* gas-phase oxidative addition of CH4 to RhCl(CO) to form RhH(CH3)Cl(CO): ωB97M-V//ωB97X-D3(BJ) Eckart tunnelling factor κ for the highest singlet-path TS at 100 °C 1.6, Eckart tunnelling factor κ for the highest singlet-path TS at 200 °C 1.4, Eckart tunnelling factor κ for the highest singlet-path TS at 300 °C 1.2, Eckart tunnelling factor κ for the highest singlet-path TS at 400 °C 1.2
* gas-phase oxidative addition of NH3 to Ru(CO)3 to form RuH(NH2)(CO)3: ωB97M-V//ωB97X-D3(BJ) transmission coefficient κ (Eckart tunneling, highest TS, 100 °C) 1, transmission coefficient κ (Eckart tunneling, highest TS, 200 °C) 1, transmission coefficient κ (Eckart tunneling, highest TS, 300 °C) 1, transmission coefficient κ (Eckart tunneling, highest TS, 400 °C) 1
* the gas-phase reaction H2O + Si(OCH3)(OSiH3)3 → CH3OH + Si(OH)(OSiH3)3, second reactant: a molecular model of a methoxy group; surface modeled: silica: ωB97M-V//ωB97X-D3(BJ) transmission coefficient κ (Eckart tunneling, highest TS, 100 °C) 1.8, transmission coefficient κ (Eckart tunneling, highest TS, 200 °C) 1.4, transmission coefficient κ (Eckart tunneling, highest TS, 300 °C) 1.3, transmission coefficient κ (Eckart tunneling, highest TS, 400 °C) 1.2
* gas-phase ligand exchange Cu(Me-amd) + SiH3N(CH3)2 → Cu(N(CH3)2) + SiH3N(C(CH3)(NCH3))(CH3), Me-amd: N,N'-dimethylacetamidinate: ωB97M-V//ωB97X-D3(BJ) transmission coefficient κ (Eckart tunneling, highest TS, 100 °C) 1, transmission coefficient κ (Eckart tunneling, highest TS, 200 °C) 1, transmission coefficient κ (Eckart tunneling, highest TS, 300 °C) 1, transmission coefficient κ (Eckart tunneling, highest TS, 400 °C) 1
* the gas-phase protolysis WF6 + (CH3)3CNH2 → W((CH3)3CNH)F5 + HF: ωB97M-V//ωB97X-D3(BJ) transmission coefficient κ (Eckart tunneling, highest TS, 100 °C) 1, transmission coefficient κ (Eckart tunneling, highest TS, 200 °C) 1, transmission coefficient κ (Eckart tunneling, highest TS, 300 °C) 1, transmission coefficient κ (Eckart tunneling, highest TS, 400 °C) 1
* the gas-phase insertion Pt(MeCp)(CH3)3 + SiCl2 → Pt(SiCl2CH3)(MeCp)(CH3)2: ωB97M-V//ωB97X-D3(BJ) transmission coefficient κ (Eckart tunneling, highest TS, 100 °C) 1, transmission coefficient κ (Eckart tunneling, highest TS, 200 °C) 1, transmission coefficient κ (Eckart tunneling, highest TS, 300 °C) 1, transmission coefficient κ (Eckart tunneling, highest TS, 400 °C) 1
* gas-phase silylation MoCp(CO)2(NO) + SiH4 → Mo(SiH3)(CO)2(NO) + CpH: ωB97M-V//ωB97X-D3(BJ) transmission coefficient κ (Eckart tunneling, highest TS, 100 °C) 1, transmission coefficient κ (Eckart tunneling, highest TS, 200 °C) 1, transmission coefficient κ (Eckart tunneling, highest TS, 300 °C) 1, transmission coefficient κ (Eckart tunneling, highest TS, 400 °C) 1
* ligand-exchange pathway from SiCl(CH3)3 + SiH2Cl2 to SiCl2(CH3)2 + SiH2ClCH3 in the gas phase: ωB97M-V//ωB97X-D3(BJ) transmission coefficient κ (Eckart tunneling, highest TS, 100 °C) 1, transmission coefficient κ (Eckart tunneling, highest TS, 200 °C) 1, transmission coefficient κ (Eckart tunneling, highest TS, 300 °C) 1, transmission coefficient κ (Eckart tunneling, highest TS, 400 °C) 1
* abstraction reaction ScCl3 + SiH3 → ScCl2 + SiH3Cl in the gas phase: ωB97M-V//ωB97X-D3(BJ) transmission coefficient κ (Eckart tunneling, highest TS, 100 °C) 1, transmission coefficient κ (Eckart tunneling, highest TS, 200 °C) 1, transmission coefficient κ (Eckart tunneling, highest TS, 300 °C) 1, transmission coefficient κ (Eckart tunneling, highest TS, 400 °C) 1
* addition reaction MoOCl4 + HCl → Mo(OH)Cl5 in the gas phase: ωB97M-V//ωB97X-D3(BJ) transmission coefficient κ (Eckart tunneling, highest TS, 100 °C) 2.6, transmission coefficient κ (Eckart tunneling, highest TS, 200 °C) 1.8, transmission coefficient κ (Eckart tunneling, highest TS, 300 °C) 1.5, transmission coefficient κ (Eckart tunneling, highest TS, 400 °C) 1.3
* gas-phase oxidative addition of CH3CH2I to Ru(dmbd)(CO)2 to give Ru(C2H5)(dmbd)I(CO)2, dmbd: 2,3-dimethylbutadiene: ωB97M-V//ωB97X-D3(BJ) transmission coefficient κ (Eckart tunneling, highest TS, 100 °C) 1.1, transmission coefficient κ (Eckart tunneling, highest TS, 200 °C) 1.1, transmission coefficient κ (Eckart tunneling, highest TS, 300 °C) 1.1, transmission coefficient κ (Eckart tunneling, highest TS, 400 °C) 1
* the gas-phase reaction HfCpCl3 + cyclo[OSiH2OSiH2OSiH2] → Hf(OSiH2OSiH2OSiH2(cyclo[CHCHCHCHCH]))Cl3, second reactant: a molecular model of a siloxane ring of three Si; surface modeled: silica: ωB97M-V//ωB97X-D3(BJ) transmission coefficient κ (Eckart tunneling, highest TS, 100 °C) 1, transmission coefficient κ (Eckart tunneling, highest TS, 200 °C) 1, transmission coefficient κ (Eckart tunneling, highest TS, 300 °C) 1, transmission coefficient κ (Eckart tunneling, highest TS, 400 °C) 1
* addition reaction MoO2Br2 + BCl3 → MoO(BCl2O)Br2Cl in the gas phase: ωB97M-V//ωB97X-D3(BJ) transmission coefficient κ (Eckart tunneling, highest TS, 100 °C) 1, transmission coefficient κ (Eckart tunneling, highest TS, 200 °C) 1, transmission coefficient κ (Eckart tunneling, highest TS, 300 °C) 1, transmission coefficient κ (Eckart tunneling, highest TS, 400 °C) 1
* the gas-phase oxidative addition MoCp2 + H2O → MoHCp2(OH): ωB97M-V//ωB97X-D3(BJ) Eckart tunnelling factor κ for the highest singlet-path TS at 100 °C 3.8, Eckart tunnelling factor κ for the highest singlet-path TS at 200 °C 2.2, Eckart tunnelling factor κ for the highest singlet-path TS at 300 °C 1.7, Eckart tunnelling factor κ for the highest singlet-path TS at 400 °C 1.4
* the gas-phase abstraction Zn(C2H5)2 + CH3 → Zn(CH3CH)(C2H5) + CH4: ωB97M-V//ωB97X-D3(BJ) transmission coefficient κ (Eckart tunneling, highest TS, 100 °C) 7, transmission coefficient κ (Eckart tunneling, highest TS, 200 °C) 3.1, transmission coefficient κ (Eckart tunneling, highest TS, 300 °C) 2.1, transmission coefficient κ (Eckart tunneling, highest TS, 400 °C) 1.7
* gas-phase abstraction Ni(tmeda)Cl2 + CH3 → Ni(CH3N(CH2)CH2CH2N(CH3)CH3)Cl2 + CH4, tmeda: tetramethylethylenediamine: ωB97M-V//ωB97X-D3(BJ) (remark: spin-contaminated) transmission coefficient κ (Eckart tunneling, highest TS, 100 °C) 7.4, transmission coefficient κ (Eckart tunneling, highest TS, 200 °C) 2.9, transmission coefficient κ (Eckart tunneling, highest TS, 300 °C) 2, transmission coefficient κ (Eckart tunneling, highest TS, 400 °C) 1.6